Simulation summary

LAK on r²SCAN geometries gives a Ga atom (bonded to 4 O; 3.39 Å from the defect) at an O vacancy holding one H (charge -1; as H on metal; the missing O was bonded to 1 Ga and 2 Zn; nearest metals Ga at 1.7 Å, Zn at 1.9 Å, Zn at 2.1 Å, Ga at 3.2 Å and Ga at 3.6 Å) in amorphous InGaZnO4 (remark: such values missed their lab check; a learned potential made the glass; it may ionize in a larger cell; metals trap two of the electrons, and in HSE06 such forms are almost never as stable as charge +1) a quadrupole interaction constant C_Q of the ⁷¹Ga nucleus of 21.9 MHz.